Computed values

r2SCAN+D3(BJ) predicts that Fr2AsOF5 (I4mm) (at 4.5 GPa) has a reciprocal of the direction-averaged inverse hole effective mass of 1.757 m₀.

HSE06 predicts that Ag3LaGa2O6 (C2/m, No. 12) (-1% uniaxial strain along [100]) (remark: doubtful) has a reciprocal of the direction-averaged inverse hole effective mass of 1.404 m₀.

r2SCAN+D3(BJ) gives AsO2 (C2/m, No. 12) (remark: doubtful) a reciprocal of the direction-averaged inverse hole effective mass of 0.973 m₀.

PBEsol predicts that YSc2In2N5 (R3m, No. 160) has a reciprocal of the direction-averaged inverse hole effective mass of 0.407 m₀.

r2SCAN predicts that Rb3CrO8 (I-42m, No. 121) (remark: doubtful) has a reciprocal of the direction-averaged inverse hole effective mass of 4.921 m₀.

r2SCAN-L predicts that CO2 (Pbcn) (at 3 GPa) (remark: doubtful) has a reciprocal of the direction-averaged inverse hole effective mass of 2.655 m₀.

vdW-DF-cx predicts that Cd2ZnSSe2 (Cmc21, No. 36) (+2.4% uniaxial strain along [100], other dimensions held) has a reciprocal of the direction-averaged inverse hole effective mass of 0.272 m₀.

r2SCAN predicts that AlTe (C2/m, No. 12) (on the lattice of GaTe) has a reciprocal of the direction-averaged inverse hole effective mass of 0.550 m₀.

LDA gives PS3F (Pc) (+3.6% biaxial strain in the (100) plane) a reciprocal of the direction-averaged inverse hole effective mass of 1.514 m₀.

revTPSS gives MgSn3O4 (P4mm, No. 99) (at 1 GPa) a reciprocal of the direction-averaged inverse hole effective mass of 0.896 m₀.

GLLB-SC gives hexagonal CdTe (+1.6% biaxial strain in the (10-10) plane) a reciprocal of the direction-averaged inverse hole effective mass of 0.230 m₀. Measurements on unstrained CdTe (zincblende, F-43m) find a hole mass of 0.66 m_e (77 K).

HSE12 gives GdTaO4 (I41/a) a reciprocal of the direction-averaged inverse hole effective mass of 1.901 m₀ and a largest atomic spin magnetic moment of 6.954 Bohr magnetons.

r2SCAN gives MgAg2SiTe4 (I-42m, No. 121) a reciprocal of the direction-averaged inverse hole effective mass of 0.281 m₀.

PBEsol gives Cs2PbTe2 (Ibam, No. 72) (remark: doubtful) a reciprocal of the direction-averaged inverse hole effective mass of 0.879 m₀.

LDA gives Na2UO4 (Pbam) (+4.5% shear strain between [010] and [100]) a reciprocal of the direction-averaged inverse hole effective mass of 3.498 m₀, a strain energy E_s of 2.475 meV atom⁻¹ and a τ of 1.347 GPa.

r2SCAN gives ScZrTaO6 (P42nm, No. 102) (+2.25% shear strain between [001] and [110]) a reciprocal of the direction-averaged inverse hole effective mass of 2.035 m₀, a strain energy E_s of 1.894 meV atom⁻¹ and a τ of 2.217 GPa.

rVV10 predicts that C4H10N2S4 (P21/c, No. 14) (+4.5% shear strain between [010] and [001]) (remark: doubtful) has a reciprocal of the direction-averaged inverse hole effective mass of 1.328 m₀.

rev-vdW-DF2 predicts that Pb2CdI6 (P-31m, No. 162) has a reciprocal of the direction-averaged inverse hole effective mass of 0.665 m₀.

LDA gives C4H4Cl2HgN2 (C2/c, No. 15) a reciprocal of the direction-averaged inverse hole effective mass of 1.370 m₀.

rSCAN gives MgZnW2O8 (P2, No. 3) (remark: doubtful) a reciprocal of the direction-averaged inverse hole effective mass of 2.299 m₀.

PBEsol predicts that ScHfNO2 (I212121, No. 24) has a reciprocal of the direction-averaged inverse hole effective mass of 0.951 m₀.

r2SCAN predicts that Na2PbBr4 (C2/m, No. 12) has a reciprocal of the direction-averaged inverse hole effective mass of 0.759 m₀.

r2SCAN-L predicts that α-Al4SiC4 (at 1.5 GPa) has a reciprocal of the direction-averaged inverse hole effective mass of 1.109 m₀.

PBEsol+D3 predicts that CF4 (Cmc21, No. 36) (at 1 GPa) (remark: doubtful) has a reciprocal of the direction-averaged inverse hole effective mass of 5.601 m₀.